At the transition-state theory on RPBE with r2SCAN+rVV10's prefactor level, a single Mg adatom at a B-type step on Mg(0001) (remark: the same calculation in r2SCAN+rVV10 missed its lab check on barriers; the prefactor is assumed, and may be tenfold off; only a scale, as the barrier is under 3 kT) shows a step-edge exchange rate per path for adatom descent at 25 °C of 1.1e+12 s⁻¹, a step-edge exchange rate per path for adatom descent at 100 °C of 1.2e+12 s⁻¹, a step-edge exchange rate per path for adatom descent at 250 °C of 1.3e+12 s⁻¹ and a step-edge exchange rate per path for adatom descent at 400 °C of 1.4e+12 s⁻¹. At the r2SCAN level, ZnSe (F-43m) with P replacing 3.12% of the Se atoms (6.9×10²⁰ cm⁻³) (periodic charge-neutral doping, pristine r2SCAN lattice constants, SOC not included) (remark: not checked against measurements) shows a calculated undoped host band gap of 1.851 eV. At the harmonic transition-state theory on rev-vdW-DF2 level, the reaction NiCp(NO)* → Ni(NO)* + (Cp)* on Ni-terminated δ-Ni2Si(100) (axes b < a < c) precovered with 13.4 Si per nm² (1.05 nm² cell) (remark: this method missed its lab check on clean surfaces' barriers; an adsorbed state may be short-lived; the barrier may be too high, as the path starts above the reactants' lowest state; the surface itself rearranges; DFT didn't follow the whole path; may be too fast, as any rise to the separated fragments isn't counted) shows a log10 of the forward rate coefficient in s⁻¹ at 200 °C of -2.7, a log10 of the forward rate coefficient in s⁻¹ at 300 °C of 0.1 and a log10 of the forward rate coefficient in s⁻¹ at 400 °C of 2.1. At the rev-vdW-DF2 level, the reaction AlCl3* → AlCl2* + Cl* on Al-terminated γ-TiAl(110) precovered with 19.0 Ti per nm² (supercell area of 1.37 nm²) (remark: this method missed its lab check on clean surfaces' barriers; no saddle, as the path falls straight to the products; a reactant or product has no intact minimum; further bonds break past the saddle) shows a barrier along the proposed path, relative to the gas-phase reactant of -4.84 eV.